First-principles data

Task: estimate the DD-RSH-CAM result for the Vac_O defect in Sc3YO6 (Ia-3, No. 206) (remark: further charges may be stable).
Answer: emission FWHM at 300 K for hole capture in charge state +1 0.70 eV

Q: What does r2SCAN with HSE06 band edges give for O vacancy in orthorhombic LaInO3 (Pnma) (site 4c at 0.46 0.25 0.61) (remark: further charges may be stable)?
A: The emission FWHM at 300 K for hole capture in charge state +1 is 0.57 eV.

Q: What does r2SCAN with HSE06 band edges give for the As_Ga defect in WZ GaAs (remark: further charges may be stable)?
A: The PL band width W(300 K) for electron capture by the +1 state is 0.21 eV.

Task: estimate the r2SCAN+rVV10 with HSE06 band edges result for Sb on Sn's site in Cu2CdSnTe3S (Cm).
Answer: emission FWHM at 300 K for hole capture in charge state 0 0.19 eV

Task: estimate the r2SCAN with HSE06 band edges result for a substitutional vanadium impurity at the Zn site in GaInZnO4 (R3m, No. 160) (remark: further charges may be stable).
Answer: emission FWHM at 300 K for hole capture in charge state +2 0.68 eV

Task: estimate the r2SCAN+rVV10 with HSE06 band edges result for the Zr_Y defect in GaYS3 (Ama2, No. 40) (remark: further charges may be stable).
Answer: emission FWHM at 300 K for hole capture in charge state 0 0.33 eV

Task: estimate the r2SCAN with HSE06 band edges result for the Sc_i defect in zircon VScO4 (remark: further charges may be stable).
Answer: emission FWHM at 300 K for hole capture in charge state +2 0.53 eV

Q: What does r2SCAN with HSE06 band edges give for the O_i defect in Mg4Sb2O9 (P-3c1, No. 165)?
A: The emission FWHM at 300 K for hole capture in charge state -2 is 0.70 eV.